{"compound": "F-modified Cu(111) (9.1 F nm⁻² added to the bare surface)", "system": "recoil ejection of F from the surface, single trajectory, topmost F bonded to 3 Cu atoms of the slab and given 4.12 eV of kinetic energy along the outward normal, 0.66 nm² supercell, T = 0 K", "method": "r2SCAN molecular dynamics", "greatest force pulling the F back [eV/Å]": 2.77, "rise of the F at the greatest force [Å]": 0.53, "angle of its flight from the normal (as the F comes clear) [degrees]": 5, "kinetic energy of its lateral motion (as the F comes clear) [eV]": 0.00, "kinetic energy of the slab (as the F comes clear) [eV]": 0.07, "largest displacement in the slab (as the F comes clear) [Å]": 0.19}